Simulation summary

1. CuSn3O4 (P4mm), +1.5% biaxial strain in the (100) plane: rev-vdW-DF2 c 9.200 Å, density 5.884 g/cm3, avg. NN distance rNN 2.133 Å, shortest Cu–neighbor distance in the first coordination shell 1.937 Å, distance from Cu to its farthest first-shell neighbor 1.979 Å, ε⊥ (normal to the (100) plane) -1.106 %
2. CdPbSSe (R3m), +2% biaxial strain in the (10-10) plane: DFT-PBEsol c 20.31 Å, density 7.345 g/cm3, avg. NN distance rNN 2.793 Å, shortest S–neighbor distance in the first coordination shell 2.694 Å, distance from S to its farthest first-shell neighbor 2.998 Å, ε⊥ (normal to the (10-10) plane) -1.992 %
3. RbAsF6 (No. 148), -0.8% uniaxial strain along [0001]: DFT-PBE (remark: doubtful) c 15.43 Å
4. HfVN2 (P4/mmm), -1.2% uniaxial strain along [100]: DFT-PBE (remark: not the ground state) c 4.397 Å, density 10.18 g/cm3, avg. NN distance rNN 2.185 Å, shortest V–neighbor distance in the first coordination shell 2.185 Å, distance from V to its farthest first-shell neighbor 2.198 Å, mean strain normal to the load axis 0.298 %
5. SrAuAs (P63/mmc), +3% biaxial strain in the (10-10) plane: DFT-PBE c 8.864 Å, density 7.503 g/cm3, avg. NN distance rNN 2.864 Å, shortest Sr–neighbor distance in the first coordination shell 3.370 Å, distance from Sr to its farthest first-shell neighbor 3.474 Å, ε⊥ (normal to the (10-10) plane) -1.695 %
6. NiO (No. 166), +1.5% uniaxial strain along [11-20]: DFT-PBEsol c 7.044 Å, density 7.068 g/cm3, avg. NN distance rNN 2.056 Å, shortest Ni–neighbor distance in the first coordination shell 2.056 Å, distance from Ni to its farthest first-shell neighbor 2.067 Å, mean strain normal to the load axis -0.562 % [measured: unstrained NiO (bunsenite, rhombohedral, R-3m): a = 2.955, c = 7.227 Å (hexagonal axes); unstrained NiO (trigonal, R-3m): density 6.79 g/cm³ (296 K, X-ray density)]
7. In3Ga2P5 (No. 119), +1.2% uniaxial strain along [100]: DFT-PBE c 28.84 Å, density 4.372 g/cm3, avg. NN distance rNN 2.492 Å, shortest P–neighbor distance in the first coordination shell 2.424 Å, distance from P to its farthest first-shell neighbor 2.568 Å, mean strain normal to the load axis -0.295 %
8. InGa4Sb5 (R3m), +2% biaxial strain in the (0001) plane: DFT-PBEsol c 53.11 Å, density 5.437 g/cm3, avg. NN distance rNN 2.671 Å, shortest Ga–neighbor distance in the first coordination shell 2.648 Å, distance from Ga to its farthest first-shell neighbor 2.706 Å, ε⊥ (normal to the (0001) plane) -1.125 %
9. Cd2YCP (P4mm): DFT-r2SCAN (remark: doubtful) c 5.786 Å, mean distance d_avg of the 2 nearest atoms from the Cd site 2.215 Å
10. Hf3SiNb2N6 (No. 164), +1.5% uniaxial strain along [11-20]: DFT-PBEsol c 15.42 Å, density 10.89 g/cm3, avg. NN distance rNN 2.132 Å, shortest Si–neighbor distance in the first coordination shell 2.018 Å, distance from Si to its farthest first-shell neighbor 2.056 Å, mean strain normal to the load axis -0.432 %
11. HfTa2S5Se (No. 156): PBE+D3(BJ) (remark: doubtful) c 17.47 Å
12. TaMoN2 (No. 174), +3% uniaxial strain along [11-20]: DFT-PBEsol c 5.708 Å, density 11.42 g/cm3, avg. NN distance rNN 2.058 Å, shortest Ta–neighbor distance in the first coordination shell 2.126 Å, distance from Ta to its farthest first-shell neighbor 2.171 Å, mean strain normal to the load axis -0.969 %